Computed values

## AuCo4Al5 [Cm]
DFT-PBEsol results
mean distance from the Co site to its first shell of neighbours: 2.534 Å

## PtCoSi [Pm]
DFT-PBEsol results
mean distance from the Co site to its first shell of neighbours: 2.507 Å

## Co3Ni3GeSi2 [Pm]
DFT-PBEsol results
mean distance from the Co site to its first shell of neighbours: 2.534 Å